Simulation summary

We ran r2SCAN+rVV10 on one N2 molecule on freestanding N-doped porous graphene (pore of one missing six-atom ring, 6 substitutional N atoms at the rim) (at the transition state for permeation) and found that its COM distance from the sheet midplane is 0.01 angstrom, its lateral COM distance from the defect centre is 0.00 angstrom, its acute angle between the molecule's axis and the sheet's normal is 0 degrees, its net charge of the molecule from Bader analysis is -0.02 e, its shortest distance from the molecule's N to the sheet's N is 2.90 Å and its N-N bond length in the molecule is 1.095 Å.
When Ti_Si in β-N4Si3 (charge -2, spin 1, about Cs symmetry, nucleus: Si with 4 N at 1.63 to 1.76 Å, 3.0 Å from the atom with the most spin, mean of 2 alike) is calculated with r2SCAN on HSE06 geometries, the local spin population from Voronoi analysis is 0.017 electrons.
When Hf0.5Zr0.5O2 (polar orthorhombic Pca2₁) doped with B on 6.25% of the cation sublattice and charge-balanced by vacancies on 1.56% of O sites (cell relaxed to zero stress, single Hf15Zr15B2O63 SQS, all units switched together via the tetragonal structure) is calculated with LDA (remark: not checked against measurements; the tetragonal structure is distorted), the switching barrier E_b is 85.8 meV per formula unit, the energy of the switched state relative to the initial state, with the dopant sites unchanged is 13.5 meV per formula unit and the P_s along c (ΔP/2) is 47.9 μC/cm².
When one C solute atom at a top-plane substitutional site of the Mo(321) stepped surface (structural relaxation displaces carbon from the site) is calculated with rev-vdW-DF2 (remark: this method missed its lab check on pure metals), the substitutional incorporation energy (C supplied by gaseous CH4 minus 2 H2, displaced Mo going to crystalline Mo) is 0.84 eV and the segregation energy E_seg with respect to the same type of site at a depth of 4.0 Å (negative if this site is favoured) is -2.81 eV.
We ran PBEsol ΔSCF on r2SCAN+rVV10 geometries on a Cl atom (in Cl2HSi; bonded to Si, and to Ni of the surface) of reacted SiHCl3 (split into Cl2HSi (on Ni and Si) and Cl (on Si)) on bare (010) surface of NiSi (space group Pnma, b < a and b < c) (adsorption density 0.89 nm⁻²) (remark: its lab check passed, but had no case like this; the thin slab distorts; the surface is metastable, as it has a lower form; other products may be lower) and found that its Cl 2p3/2 core-electron binding energy (CEBE) from E_F on a scale anchored to one measured line is 199.56 eV.
When a surface Cu atom (bonded to 9 Cu, and to F of the adsorbate; level with the adsorbate-free surface's top heavy atom; one of 3 alike) beside reacted ClF (split into F (on Cu) and Cl (on Cu)) on bare (111)-oriented copper surface (adsorption density 1.14 nm⁻²) is calculated with r2SCAN on r2SCAN+rVV10 geometries (remark: other products may be lower), the ground-state QTAIM charge of Cu is 0.18 e, the Bader charge of Cu with the core hole (hole charge included) is 0.67 e and the spread of initial-state Cu 2p3/2 binding-energy shifts over like sites (maximum minus minimum) is 0.08 eV.
We ran RPBE on r2SCAN geometries on Ru diffusing by the vacancy mechanism in MoSi2 (space group I4/mmm) (Mo-site substitutional–vacancy pair, vacancy also on the Mo site) (remark: not checked against measurements; an upper bound; activation energies built on it missed their lab check) and found that its barrier to migration parallel to the (001) plane is 5.82 eV, its upper bound on the migration barrier for three-dimensional diffusion is 7.64 eV and its energy of the highest solute–vacancy exchange transition state above the lowest-energy solute–vacancy pair is 4.71 eV.
When In2IrLi (space group Fm-3m) is calculated with r2SCAN (remark: not checked against measurements), the PDOS_In-p(E_F)/ΣPDOS(E_F) is 49 % and the percentage In d character of the projected density of states at the Fermi level is 1 %.
When the gas-phase ion-pair formation e⁻ + ZnCl(OSiH3) → ZnCl⁻ + SiH3O⁺ (rearranged) + e⁻ is calculated with r2SCAN-D4//ωB97X-D3(BJ) (remark: not checked against measurements), the 0 K thermochemical limit for the reaction is 8.52 eV.
We ran r2SCAN-D4/SMD//B3LYP-D4 on the aqueous cleavage of the Si-O bond of Si(OH)2F-OSiH3 (a cluster model of SiO2) by HF (3 further explicit waters, etchant at 1 mol/L, associative path) (remark: this method missed its lab check; in ωB97M-V/SMD it lies below a neighboring minimum, so is no barrier from that side) and found that its relative free energy of the second transition structure (H transfer) at 25 °C, with the sum of the isolated reactants set to zero is 25.1 kJ/mol.
We ran r2SCAN on Sn_W in Si2W (space group I4/mmm) (chemical potentials bounded by the elemental phases or spontaneous vacancy formation, competing compounds not considered) (remark: not checked against measurements; may not be converged with the cell's size) and found that its Sn impurity formation energy in the W-rich limit, referenced to bulk Sn is 6.39 eV and its Sn impurity formation energy in the Si-rich limit, referenced to bulk Sn is 5.45 eV.
We ran PBEsol at r2SCAN's lattice on B on Mg's site next to Na on Mg's site in MgO (space group Fm-3m) (charge 0, Cs symmetry) and found that its interatomic distance d_B–O from the defect B, averaged over 3 adjacent O atoms is 1.413 angstrom and its interatomic distance d_Na–O from the defect Na, averaged over 3 adjacent O atoms is 2.163 angstrom.